DFT results

Calculations on ordered Al0.5Ga3.5C3 (#6) with PBEsol+D3(BJ) yield a computed energy gap of 0.35 eV.
Calculations on NaTaOCl4 (#12) with MVS yield a computed energy gap of 3.62 eV.
Calculations on NaBeSb (#129) with DFT-LDA yield a computed energy gap of 0.67 eV.
With GGA-PBEsol, we obtain for ordered AlP0.5Sb0.5 (#31) a computed energy gap of 0.36 eV.
Calculations on Cu2ZnSiO4(010) (#12) (d_slab = 4.2 Å) with HSE yield a computed energy gap of 1.63 eV.
Calculations on β-YF3-type GdF3(100) (d_slab = 9.8 Å) with HSE yield a computed energy gap of 7.44 eV. When GdF3 (Pnma) is measured, the band gap is 11.0 eV (film).
Calculations on L12 TiIr3(111) (#221) (d_slab = 6.6 Å) with optB88-vdW yield a computed energy gap of 0.00 eV.
Calculations on Ta4MoWCo10 (#69) with r²SCAN yield a computed energy gap of 0.00 eV.
Calculations on ZrNb3CN3(11-20) (#156) (d_slab = 7.6 Å) with HSE yield a computed energy gap of 0.00 eV.
With DFT-LDA, we obtain for Ir2Si(001) (#62) (d_slab = 15.3 Å) a computed energy gap of 0.00 eV.
Calculations on the (10-11) surface of Au3Cu (P63/mmc) (10.1 Å film) with HSE yield a computed energy gap of 0.00 eV. Experiment gives bulk Au3Cu (ordered L1_2, Pm-3m) a band gap of 0 eV (metallic, no gap).
Calculations on ScHfZrZn3 (I4/mmm) with HSE12s yield a computed energy gap of 0.00 eV.